Simulation summary

* SnCuSm (P63mc): r²SCAN (remark: metallic, and in good metals electrons carry most of the heat) electronic thermal conductivity from the Wiedemann–Franz law at 300 K 22 W/(m K), K/G 1.53, longitudinal sound velocity 4.30 km/s, transverse speed of sound 2.54 km/s, Debye velocity 2.81 km/s, θ_Debye 297 K, minimum phonon thermal conductivity 0.66 W/(m K)
* NpTl3I8 (C222): r2SCAN+U Np spin moment magnitude (with SOC) 3.04 Bohr magnetons, spin contribution to the total magnetic moment with SOC 2.90 μB per formula unit